DFT results

the reaction Ir(MeCp)(chd)* → Ir(chd)* + (MeCp)* on Ir(211) precovered with 7.7 CO per nm² (1.82 nm² cell, chd: 1,3-cyclohexadiene) was studied in RPBE//rev-vdW-DF2 (remark: any barrier to entering the layer is left out), where its E_TS − E(gas-phase reactant) equals 3.67 eV.

HCOOH* dissociation to COOH* + H* on CH2CHCH2/Rh(211) with 2.8 CH2CHCH2 species/nm² (simulation cell of 1.07 nm² in the surface plane) was studied in RPBE//rev-vdW-DF2 (remark: the layer rearranges into a higher form than its reference, and a lower one may exist; any barrier to entering the layer is left out), where its E_TS − E(gas-phase reactant) equals 0.79 eV.

the reaction CH3OH* → CH2OH* + H* on Ru(0001) precovered with 1.3 hfac per nm² (1.59 nm² cell, hfac: hexafluoroacetylacetonate) was studied in RPBE//rev-vdW-DF2 (remark: any barrier to entering the layer is left out), where its E_TS − E(gas-phase reactant) equals 0.66 eV.

the reaction SiH3N(CH3)2* → N(CH3)2* + SiH3* on Si-terminated CoSi2(111) precovered with 3.6 CO per nm² (simulation cell of 1.12 nm² in the surface plane) was studied in r²SCAN+rVV10//rev-vdW-DF2 (remark: the same calculation in rev-vdW-DF2 missed its lab check on clean surfaces' barriers; a lower path may have been missed; any barrier to entering the layer is left out), where its E_TS − E(gas-phase reactant) equals -0.40 eV.

HCOOH* dissociation to HCOO* + H* on N(CH3)2/Mo(321) with 3.6 N(CH3)2 species/nm² (simulation cell of 1.11 nm² in the surface plane) was studied in optB88-vdW//rev-vdW-DF2 (remark: the same calculation in rev-vdW-DF2 missed its lab check on clean surfaces' barriers; any barrier to entering the layer is left out), where its E_TS − E(gas-phase reactant) equals -0.93 eV.

the fragmentation of adsorbed Si3H8 into adsorbed SiH3SiHSiH3 and one hydrogen adatom on the Si-terminated (111) face of C54 TiSi2 precovered with bromine at an areal density of 8.8 atoms/nm² (simulation cell of 1.36 nm² in the surface plane) was studied in rev-vdW-DF2 (remark: this method missed its lab check on clean surfaces' barriers; the layer has a lower arrangement that the search missed; the surface itself rearranges; counts from the reactant's rearranged layer; the top may be too high, as its layer is in a higher form than the reactant's; the search may have missed a lower arrangement of the layer; may include a further rebuilding of the surface; the layer is metastable), where its E_TS − E(gas-phase reactant) equals 1.66 eV.

the reaction Mo((CH3)3CN)2(N(CH3)2)2* → Mo((CH3)3CN)2(CH3NCH2)(N(CH3)2)* + H* on Si-terminated tetragonal MoSi2(112) precovered with 1.8 (CH3)3CN per nm² (1.65 nm² cell) was studied in optB88-vdW//rev-vdW-DF2 (remark: the same calculation in rev-vdW-DF2 missed its lab check on clean surfaces' barriers; the barrier may be far too high, as the path may not begin at the reactant's lowest pose; the surface itself rearranges; only an estimate, as no saddle converged), where its E_TS − E(gas-phase reactant) equals -0.95 eV and its E_TS(covered) − E_TS(clean), both relative to the gas phase equals 0.91 eV.

Within optB88-vdW//rev-vdW-DF2, adsorbed HF splitting into F* and H* on the Al/Ir-terminated IrAl (110) facet precovered with 11.7 F per nm² (simulation cell of 1.02 nm² in the surface plane) (remark: the same calculation in rev-vdW-DF2 missed its lab check on clean surfaces' barriers; the layer has a lower arrangement that the search missed; the surface itself rearranges; counts from the reactant's rearranged layer; the top may be too high, as its layer is in a higher form than the reactant's; may include a further rebuilding of the surface; any barrier to entering the layer is left out) is found to have an E_TS − E(gas-phase reactant) of 0.09 eV.

the reaction Ni(tmeda)Cl2* → NiCl2* + tmeda* on Al/Ni-terminated NiAl(110) precovered with 6.1 Cl per nm² (1.64 nm² cell, tmeda: tetramethylethylenediamine) was studied in optB88-vdW//rev-vdW-DF2 (remark: the same calculation in rev-vdW-DF2 missed its lab check on clean surfaces' barriers; the barrier may be too high, as the path starts above the reactants' lowest state; the search may have missed a lower arrangement of the layer; the path may rise further; any barrier to entering the layer is left out; only an estimate, as no saddle converged), where its E_TS − E(gas-phase reactant) equals -1.32 eV.

Within optB88-vdW//rev-vdW-DF2, the reaction Al(CH3)2Cl* → Al(CH3)2* + Cl* on Al/Rh-terminated RhAl(110) precovered with 5.9 Cl per nm² (simulation cell of 1.01 nm² in the surface plane) (remark: the same calculation in rev-vdW-DF2 missed its lab check on clean surfaces' barriers; only an estimate, as no saddle converged) is found to have an E_TS − E(gas-phase reactant) of -0.31 eV and an E_TS(covered) − E_TS(clean), both relative to the gas phase of 1.14 eV.